crystal, symmetry, case, functional, remark, result
4H-SiC, -, "As_Si-Hᵢ associate, cubic-like Si lattice site (k), N↑ − N↓ = 1 at charge +1 and 0 at charge 0 (moments in μB), local-minimum but not lowest-energy structure at charge +1", HSE06, one charge is never the lowest (negative U); such values missed their lab check, 0 K emission peak width (FWHM) for capture of a CBM electron by the +1 charge state 0.51 eV
baddeleyite (ZrO₂), -, "Tc_Zr center, total spin moment of 2 μB in the -3 charge state and 1 μB in the -4 charge state, with a metastable structure in the -4 charge state", HSE06, one charge is never the lowest (negative U); the spin is unsure; one charge would lose its carrier to a band; the host also self-traps holes; such values missed their lab check, emission linewidth at 0 K for hole capture by the -4 charge state 0.47 eV
alpha-Al₂O₃, R-3c, "Zr_Al center, total magnetization (μB): 0 for q = +1, 1 for q = 0", DD-r2SCAN, such values missed their lab check, emission linewidth at 0 K for hole capture by the 0 charge state 0.75 eV